r²SCAN+rVV10 predicts that the (010) face of Li2PtO3 (lithium platinate) (C2/m, #12) (4.5 Å slab) has a work function of 5.03 eV.

DFT (LDA) predicts that CoPTe(001) surface (P213, #198) (5.8 Å slab) has an electron affinity of 4.75 eV.

hybrid DFT (HSE06) gives a (10-10) slab of BaGa5 (~8 Å thick, outermost Ga replaced by Pt) (remark: doubtful) a density of states within about 0.2 eV of the Fermi level of 0.352 states/eV per atom.

SCAN+rVV10 gives the neutral point defect O_i in La2MgPd2 (P4/mbm, #127) (30-site supercell, all Δμ = 0 relative to the elemental phases) (remark: doubtful: it includes the strain energy of another functional's geometry) a formation energy of -5.41 eV.

PET-MAD-S 1.6 (machine-learned potential) gives the neutral point defect Te_i in Cd2STe (P3m1, #156) (36-site supercell, all Δμ = 0 relative to the elemental phases) a formation energy of 1.54 eV.

DFT-PBEsol predicts that C2TaZr(010) surface (C2/m, #12) (4.8 Å slab) has a surface energy of 3.68 J/m2.

DFT (r2SCAN) predicts that BaGe3Rh (I4mm, #107) has a volume of 21.2 Å³/atom.

AM05 gives In3Sc12Ti (P4/mmm, #123) a density of states within about 0.4 eV of the Fermi level of 1.453 states/eV per atom.

mBEEF gives H2HfSe2 (C2/m, #12) a calculated smallest direct gap of 1.824 eV.

DFT-PBEsol predicts that CGe4SiSn4 (P1, #1) has an energy of mixing from Si5CGe4 and Sn5CGe4 in the I-4 structure of 1.442 meV/atom.

DFT-PBEsol predicts that NiY3 (Pnma, #62) has a volume of 25.1 Å³/atom.

r²SCAN+D3(BJ)-ATM predicts that the point defect As_S (site 1 of 4) in CdHgSSe (Cm, #8) (substituted fraction x = 1/8) (remark: doubtful) has a net spin moment of the cell of 0.437 μB and a largest spin moment on one atom of 0.126 μB.

hybrid DFT (HSE06) predicts that Al2In3Sb5 (Cm, #8) has a calculated widest gap near the Fermi level of 0.990 eV and a calculated gap between filled and empty levels of 0.990 eV.

hybrid DFT (HSE06) predicts that the neutral point defect v_La (next to 1 As, 3 S and 2 Sn) in AsLa4S2Sn (P2/m, #10) (32-atom host supercell) has a density of states within about 0.4 eV of the Fermi level of 0.260 states/eV per atom.

DFT (r2SCAN) gives Cs2F4H2Si(010) surface (C2/m, #12) (11.8 Å slab) an electron affinity of 1.02 eV.

DFT-PBEsol predicts that Co5Cr(100) surface (C2/m, #12) (11.0 Å slab) (remark: doubtful) has a work function of 4.70 eV.